MACE-MPA-0 (machine-learned potential) gives SrZnTaO4 [I4mm] a V/N of 14.5 Å³/atom.

PBEsol predicts that RbCo2As2 [I4/mmm] (on the lattice of CsCo2As2) has an electronic DOS in a window of about ±0.2 eV centered on the Fermi energy of 0.461 states/eV per atom.

HSE06@PBE predicts that NbLiO2 [No. 194] (at 4.5 GPa) has a calculated energy gap of 2.44 eV.

GFN1-xTB (tight binding) predicts that NbTi4N5 [No. 166] (-0.8% uniaxial strain along [0001]) has a strain energy of 0.464 meV per atom and a uniaxial normal stress (compression negative) of -2.199 GPa.

PBEsol gives CdHgSe2 [P3m1] (remark: without LO-TO splitting) a highest phonon wavenumber at q = 0 (without LO–TO splitting) of 180 1/cm.

PBEsol predicts that SnZrSr2O6 [No. 87] (+1.6% uniaxial strain along [001]) has a V/N of 13.6 Å³/atom.

PBEsol gives ZrHfO4 [No. 88] (+2.4% uniaxial strain along [001]) an electron effective mass of 0.87 m_e.

r²SCAN predicts that rock-salt BaO has a V/N of 21.6 Å³/atom.

PBEsol gives AlSbP2Cl2 [No. 10] a ⟨dNN⟩ (Sb site, 6-fold coordination) of 2.823 Å.

PBEsol predicts that Nb4ZrN5 [R-3m] (at 6 GPa) has a V/N of 10.5 Å³/atom.

PBEsol predicts that MnTiSr2O6 [No. 123] (at 4 GPa) (remark: not the ground state) has an a-axis length of 3.825 Å, a cell parameter along the c axis of 7.592 Å, a calculated density of 5.592 g/cm³, a ⟨dNN⟩ of 2.045 Å, a shortest center-to-vertex distance in the Ti coordination polyhedron of 1.912 Å and a first-shell Ti bond distance (max.) of 1.943 Å.

PBE predicts that PtV2P2Br2 [C2/m] (+1% uniaxial strain along [100]) has a V/N of 19.1 Å³/atom.

GW (G0W0@PBE) gives MoWSSe3 [No. 156] (-2% biaxial strain in the (0001) plane) a calculated energy gap of 1.19 eV.

PBEsol predicts that rock-salt HfC [No. 225] (-1% uniaxial strain along [001]) has an electronic DOS in a window of about ±0.2 eV centered on the Fermi energy of 0.143 states/eV per atom, a strain energy of 2.160 meV per atom and a uniaxial normal stress (compression negative) of -5.665 GPa.

PBEsol predicts that CuLaOSe [No. 129] (-2% uniaxial strain along [100]) has a static dielectric constant ε0 of 19.6.

PET-MAD-S 1.6 (machine-learned potential) predicts that HfSiC2 [No. 186] has an elastic stiffness coefficient c44 of 42.29 GPa, a Poisson's ratio (Hill) of 0.308, an aggregate compressional wave velocity VP of 5.918 km s⁻¹, a transverse elastic wave velocity in the polycrystal of 3.117 km s⁻¹ and a θD^el of 440.0 K.

LDA gives CuBaSF [No. 129] (on the lattice of BaCuSeF) a ⟨dNN⟩ of 2.506 Å and a ⟨dNN⟩ (S site, 4-fold coordination) of 2.410 Å.

PBE predicts that Gd3CSb [Pm-3m] (+2.25% shear strain between [110] and [001]) (remark: doubtful) has an electronic DOS in a window of about ±0.2 eV centered on the Fermi energy of 0.881 states/eV per atom and a spin polarization around the Fermi energy of -31.16 %.

RPBE predicts that NbTaTl6O8 [No. 38] has a V/N of 22.6 Å³/atom.

WC predicts that BiAgKCsBr6 [No. 216] (+2.25% biaxial strain in the (110) plane) has a calculated energy gap of 1.02 eV.

PBE gives Ge3Si5C4 [P3m1] a V/N of 15.0 Å³/atom.

PET-MAD-S 1.6 (machine-learned potential) predicts that PbSn2In3La2 [No. 47] has a VRH shear modulus G of 23.94 GPa and a polycrystalline Young's modulus (Hill) of 60.62 GPa.

PBE gives Sn4Co8Sm3 [No. 186] an a-axis length of 8.984 Å and a cell parameter along the c axis of 7.516 Å.

r²SCAN predicts that Sn2AgCo [No. 31] has an electronic DOS in a window of about ±0.2 eV centered on the Fermi energy of 0.530 states/eV per atom.